First-principles data

binary-encounter-Bethe (BEB) theory on G0W0 levels//ωB97X-D3(BJ) gives gaseous Sn(OH)(dmap) (name: (1-dimethylamino-2-propoxo)(hydroxo)tin) (remark: this method missed its lab check) a maximum total electron-impact ionization cross section of 24.9 Å².
r²SCAN predicts that an O atom (bonded to 1 In and 3 Zn; to 3 Zn without the defect; 2.45 Å from the defect) at interstitial H (charge -1; as H on metal; nearest metals Zn at 1.6 Å, Zn at 1.7 Å, Zn at 2.8 Å, Zn at 3.1 Å and Zn at 3.2 Å) in amorphous In-Zn oxide (In:Zn = 1:3) (remark: such values missed their lab check; a learned potential made the glass; usually not the lowest form at this charge; includes a lasting rearrangement of the glass) has a ¹⁷O QCC (C_Q) of 2.39 MHz and a quadrupolar asymmetry of 0.81.
HSE06 predicts that an In vacancy near the pseudomorphic In0.5Ga0.5As/InP(001) interface (in In0.5Ga0.5As, 8.1 Å from interface 1, bonded to 4 As atoms) (remark: one site in one model; the defect moves or rebonds away from this site; this method missed its lab check) has an a_iso (115In, atom with the most spin, q = +2) of 2097.3 MHz.
r²SCAN gives C at the bcc-W Σ17 (530)[001] symmetric tilt grain boundary (one segregated atom for every 0.88 nm² of boundary) (remark: not checked against measurements) an E(solute at its most stable site on either fracture surface) − E(solute on an interstitial site in bulk W) of -3.49 eV.
rev-vdW-DF2 gives the band of the symmetric C-H stretch of CH3 bonded to Al (one mode per cell) at the reacting site after the step AlMe3 → AlMe2* + Me* on Ru(0001) + 1/4 ML O (hcp hollows, 2×2) (1.0 nm² surface cell) (remark: not checked against measurements; the product may have lower forms) a surface-normal component of the infrared intensity per cell of 5.1 km/mol.
PBEsol on HSE06 geometries predicts that interstitial H (charge +1; 6.2 Å into the amorphous In3GaZn2O8 from the interface; nearest its centre are H at 0.0 Å, O at 1.0 Å and O at 1.4 Å) in a stack of amorphous In3GaZn2O8 capped with amorphous HfO2 (remark: atoms' shifts narrowly missed their lab check; one small model of the interface) has an initial-state O 1s binding energy shift due to the defect, for a single atom 2.7 Å from the defect centre of 0.17 eV, an initial-state Zn 2p binding energy shift due to the defect, for a single atom 3.0 Å from the defect centre of 0.23 eV, a defect-induced O 1s core-level binding energy shift (initial-state approximation, mean of 2 atoms at 3.2 Å from the defect centre, lower-valued of 2 groups there) of 0.09 eV, a defect-induced O 1s core-level binding energy shift (initial-state approximation, single atom at 3.2 Å from the defect centre, higher-valued of 2 groups there) of 0.17 eV, a change in O 1s binding energy on introducing the defect (initial-state model, single atom, lower in value of 2 kinds of site 3.7 Å from the defect centre) of 0.05 eV and a defect-induced O 1s core-level binding energy shift (initial-state approximation, single atom at 3.7 Å from the defect centre, higher-valued of 2 groups there) of 0.18 eV.
DD-PBE0 on HSE06 geometries predicts that Al on Zr's site next to Si on Zr's site in monoclinic ZrO2 in P21/c (charge 0, spin 1/2, about C1 symmetry, nucleus: O with 1 Si at 1.66 Å and 2 Zr at 2.21 to 2.78 Å, 2.12 Å from the atom with the most spin) (remark: a lower, rearranged state exists) has a ¹⁷O hyperfine coupling (Axx + Ayy + Azz)/3 of -69.2 MHz, an A_dip(¹⁷O) (A∥ = A_iso + 2A_dip) of -62.7 MHz, a nuclear quadrupole coupling constant of ¹⁷O of 5.70 MHz and a spin density integrated over the atom's Voronoi cell of 0.377 electrons.
transition-state theory with Eckart tunneling on r2SCAN-D4//ωB97X-D3(BJ) predicts that the gas-phase abstraction Sc(Me-amd)Cp2 + H → Sc(CH3NC(CH2)NCH3)Cp2 + H2 (Me-amd: N,N'-dimethylacetamidinate) (remark: not checked against measurements) has a log₁₀ of the second-order rate constant (cm³ molecule⁻¹ s⁻¹) in the infinite-pressure limit at 100 °C of -11.5, a log₁₀ of the second-order rate constant (cm³ molecule⁻¹ s⁻¹) in the infinite-pressure limit at 200 °C of -11.4, a log₁₀ of the second-order rate constant (cm³ molecule⁻¹ s⁻¹) in the infinite-pressure limit at 300 °C of -11.3 and a log₁₀ of the second-order rate constant (cm³ molecule⁻¹ s⁻¹) in the infinite-pressure limit at 400 °C of -11.2.
HSE06 predicts that palladium incorporated on the aluminum sublattice (Pd_Al) in ordered AlSb0.75As0.25 in P-43m, No. 215 (ordered phase of the alloy) has an emission linewidth at room temperature for electron capture by the 0 charge state of 0.23 eV.
ωB97X-D3(BJ) gives the gas-phase abstraction WOF4 + SiH3 → WOF3 + SiH3F a length of the new silicon–fluorine bond in the second reaction product of 1.61 angstrom, a Mayer bond index for the Si-F bond formed in the second product of 1.06 and a Hirshfeld atomic charge of Si in the second reaction product of 0.43 e.
r2SCAN on HSE06 geometries predicts that C on O's site next to Ca on Ga's site in β-Ga2O3 in C2/m (charge 0, spin 1/2, on the O site with 3 Ga at a mean 1.91 Å and the Ga site with 6 O at a mean 2.00 Å, about C1 symmetry, nucleus: Ga with 6 O at 1.90 to 2.08 Å, 4.45 Å from the atom with the most spin) (remark: the isotropic part lacks core polarization; in a test radical the isotropic part was over 25% off the all-electron value) has a ⁶⁹Ga isotropic hyperfine coupling of 25.6 MHz and an axial hyperfine coupling constant b of ⁶⁹Ga (with A∥ = a + 2b) of 1.44 MHz.
HISS gives interstitial C near the interface of Al2O3 on 4H-SiC(0001) (4.0 Å into the amorphous Al2O3 from interface 2, the C face, (000-1), of 4H-SiC against Al2O3, bonded to 1 Al + 2 O at charge +2, bonded to 5 Al at charge -4, Fermi level at the VBM of 4H-SiC, against graphite) (remark: one site in one model; not converged with the cell's size; not checked against measurements) a ΔHf (q = +2) of 0.80 eV and a ΔHf (q = +1) of 2.22 eV.
HISS gives V_O defect in the interface region of a-La2O3 on a-HfO2 (d = 4.1 Å from interface 2 into a-HfO2, local coordination 3 × Hf) (remark: one site in one model; a nearby site is lower; a lower state of another sort isn't counted; a lower structure may be missing; the same calculation in HSE06 missed its lab check) an effective Hubbard correlation energy U of the defect at charge +1 of 0.32 eV.
r2SCAN+rVV10 predicts that a surface Co atom (bonded to H and 9 Co, and to Ge of the adsorbate; 0.1 Å above the adsorbate-free surface's top heavy atom; one of 2 alike) beside the adsorbed product of the step GeH4 → GeH3* + H* on clean Co(0001) surface (surface concentration Γ = 1.19 nm⁻²) (remark: the product may have lower forms) has a Co–H bond length of 1.63 angstrom, a minimum bond distance r_min(Co–Co) of 2.42 angstrom, a longest Co-Co bond distance of 2.55 angstrom and a bond length between surface Co and adsorbate Ge of 2.36 angstrom.
RPBE on rescaled r2SCAN geometries predicts that (10-10) cleavage through a layer of substitutional Cl on N sites in TaN in P-6m2, No. 187 (WC structure type, 2.95 Cl/nm² = 1 per 4 primitive 2D cells, no net cell charge, interplanar spacing at the cut 1.70 Å, terminations N and Ta on the two faces) (remark: not checked against measurements; may be of another magnetic state) has a change in work of separation per Cl solute atom vs. the undoped crystal, without surface relaxation of -4.77 eV, a σ_max of the rigid traction–separation curve (estimated at the r²SCAN peak position) of 43.0 GPa and a relative change in maximum cleavage stress with respect to the pristine crystal, estimated at the separation where the r²SCAN traction peaks of -22.2 %.
HSE06 gives Zn-on-Al substitutional defect near the amorphous Al2O3/amorphous InGa3Zn2O8 heterointerface (d = 5.2 Å from interface 1 into a-Al2O3, local coordination 6 × O) (remark: one site in one model; this method missed its lab check) a 0/-1 CTL referenced to the VBM of amorphous InGa3Zn2O8 of 1.38 eV, a CTL (0/-1) depth below the a-InGa3Zn2O8 CBM of 1.48 eV, a 0/-1 CTL referenced to the VBM of amorphous Al2O3 of 1.03 eV and a CTL (0/-1) depth below the a-Al2O3 CBM of 4.41 eV.
PBE0-D3(BJ)/SMD//B3LYP-D4 predicts that the aqueous cleavage of the Si-O bond of Si(OH)2-O in the ring Si(OH)2O(SiH2O) (a cluster model of strained SiO2) by two HF (1 M pre-complexed etchant, +3 explicit H2O, associative route) (remark: this method missed its lab check; in ωB97M-V/SMD it lies below a neighboring minimum, so is no barrier from that side) has a Gibbs free energy of TS2 (Si–O bond cleavage with 3 H transfers) relative to the separated reactants at 25 °C of -12.5 kJ mol⁻¹.
HSE06//r2SCAN+rVV10 gives the removal of one surface atom as SrCl2(g) on initially bare tetragonal SrTiO3(001), SrO-ended, after replacing 7.4 O per nm² by 2 Cl each (1.21 nm² cell) (remark: not checked against measurements; a rebuilt layer, which a real surface needn't reach; an upper bound) a ΔE_rem (minimum over sites found, any ligands supplied by the surface) of 3.42 eV.
rev-vdW-DF2 predicts that gaseous Hg2I4 in the saturated vapor over solid HgI2 (layered I41/amd phase, primitive cell with Z = 8) (remark: this method missed its lab check on differences between like compounds; melting and decomposition are ignored; this functional's sublimation energies depend on the pseudopotentials) has a mole fraction at T(P_vap = 1 Torr) of 2.9e-05.
LDA predicts that the perovskite compound NaTaO3 ((111) film at 0% biaxial strain, space group Pnma, pseudocubic axes a ≤ b ≤ c, single domain at 0 K and fixed strain) (remark: the same calculation in r2SCAN+rVV10 missed its lab check; functionals give different space groups; the soft mode is very sensitive to the pseudopotentials) has a lowest principal value of the static dielectric constant κ of 96.1, a second-largest eigenvalue of the total (electronic + ionic) dielectric tensor of 113 and a largest principal static dielectric constant of 128.
r2SCAN with HSE06 band edges gives nickel incorporated on the lithium sublattice (Ni_Li) in ferroelectric TaLiO3 in R3c, No. 161 (remark: a further charge may be stable; this method missed its lab check) a max. stable charge state q of 3 e and a minimum stable charge state of -1 e.
harmonic transition-state theory on optB88-vdW//rev-vdW-DF2 predicts that the reaction Ir(MeCp)(chd)* → Ir(chd)* + (MeCp)* on Ir(111) precovered with 5.6 NH per nm² (1.61 nm² cell, chd: 1,3-cyclohexadiene) (remark: the same calculation in rev-vdW-DF2 missed its lab check on clean surfaces' barriers; the layer has a lower arrangement that the search missed; the search may have missed a lower arrangement of the layer; DFT didn't follow the whole path; may be too fast, as any rise to the separated fragments isn't counted) has a log10(k1/s⁻¹), forward step, T = 200 °C of -5.3, a log10(k1/s⁻¹), forward step, T = 300 °C of -2.0, a log10(k1/s⁻¹), forward step, T = 400 °C of 0.4 and a log10 of the unblocked reaction probability per gas-surface encounter at 300 °C (no blocking by the layer) of -9.8.
r2SCAN+rVV10 predicts that H adsorbed on clean Nb(110), coverage 6.5 nm⁻² (0.92 nm² supercell) has a q_Nb from Bader analysis before modification, averaged over surface Nb that will bond to 2 added H of -0.10 e, a final-state mean Bader charge of surface niobium bonded to 2 added H of 0.33 e, a mean d(Nb–Nb) of intact back bonds, pre-modification, surface Nb receiving 2 added H of 2.827 angstrom and a dbb(Nb–Nb), mean over intact back bonds, after modification, surface Nb bonded to 2 added H of 2.853 angstrom.
r2SCAN molecular dynamics predicts that the recoil ejection of H from the surface of Ge(110):H (1 H on each outermost Ge) (outermost H coordinated to 1 Ge of the surface, one run after a 3.397 eV kick straight out along the normal, lateral cell area 1.36 nm², 0 K) has a potential energy change ΔV at 2.21 fs along the trajectory of 0.88 eV, a potential energy change ΔV at 4.99 fs along the trajectory of 2.06 eV, a potential energy change ΔV at 8.91 fs along the trajectory of 2.69 eV and a potential energy change ΔV at 14.12 fs along the trajectory of 2.95 eV.
r²SCAN gives As diffusion along the Σ5 (210)[001] symmetric tilt grain boundary in fcc Rh (remark: this method missed its lab check) a relative stability of substitutional As (energy above the lowest-energy As state there) of 0.00 eV, an energy of the As–vacancy complex on Rh sites above the most stable As configuration there of 1.16 eV and a relative energy of the As interstitial or interstitialcy, referenced to the most stable As state there of 0.57 eV.
r²SCAN gives O_i near the a-HfO2/a-In2O3 interface (in amorphous HfO2, 2.5 Å away from interface 1, relaxed coordination 2 × Hf + 1 × O in charge state +2 and 3 × Hf in charge state -2) (remark: one site in one model; a metastable level in HSE06; the same calculation in HSE06 missed its lab check) a +1/0 CTL referenced to the VBM of amorphous In2O3 of 0.11 eV.
RPBE//rev-vdW-DF2 gives the reaction SiH3CH3* → CH3* + SiH3* on Si-terminated PtSi(011) (axes b < a < c) precovered with 4.4 PF3 per nm² (1.58 nm² cell) (remark: counts from the reactant's rearranged layer; the search may have missed a lower arrangement of the layer) an energy of the activated complex relative to the reactant in the gas phase of 1.96 eV and a change in transition-state energy from the clean surface, with both energies relative to the gas of 0.25 eV.
PBE0-D3(BJ)//ωB97X-D3(BJ) predicts that the gas-phase dissociative electron attachment e⁻ + Nb(O)HEt2 → NbHEt2 + O⁻ (remark: not checked against measurements) has a thermochemical threshold at 0 K of 6.15 eV.
optB88-vdW//rev-vdW-DF2 predicts that the reaction Al(CH3)2Cl* → Al(CH3)2* + Cl* on Al-terminated θ-CuAl2(001) precovered with 8.2 Cl per nm² (supercell area of 1.46 nm²) (remark: the same calculation in rev-vdW-DF2 missed its lab check on clean surfaces' barriers; the surface itself rearranges; the layer rearranges into a higher form than its reference, and a lower one may exist; only an estimate, as no saddle converged; it binds differently on the clean surface) has a change in transition-state energy from the clean surface, with both energies relative to the gas of 1.85 eV.
r2SCAN+rVV10 predicts that Pd_3/O-TiN(111) (full O layer on the next N sites) (most stable structure located, not reacted with the substrate) (remark: this method missed its lab check; this method wrongly makes the bulk metal magnetic; an idealized termination) has a per-atom energy with the bulk metal as zero of 2.27 eV.
r2SCAN with a full core hole predicts that an O atom (neighbours Ga at 1.81 Å (which has 4 O), Ga at 1.84 Å (5 O), Zn at 2.06 Å (4 O)) in amorphous Ga-Zn oxide (Ga:Zn = 2:1) (defect-free, quenched sample 8, 1 eV broadening, energy scale calibrated to ZnO's measured peak) (remark: such values missed their lab check; a learned potential made the glass) has a rising-edge energy at 0.25 Mb in the O K-edge absorption spectrum of 532.67 eV, an O K-edge absorption centroid position in the 528–548 eV window of 538.74 eV, an O K-edge XAS peak position (1st of 2 peaks) of 535.3 eV and an O K-edge absorption peak energy (2nd of 2 peaks) of 536.7 eV.
r²SCAN gives HfO2, tetragonal, S.G. P42/nmc, cation sites 6.25% Y and 6.25% V (zero pressure, one Hf28Y2V2O64 SQS) (remark: the same calculation in r2SCAN+rVV10 missed its lab check; the tetragonal cell is distorted, and is tetragonal only on average) an energy relative to the polar o-phase (Pca2_1) of -9.7 meV per formula unit.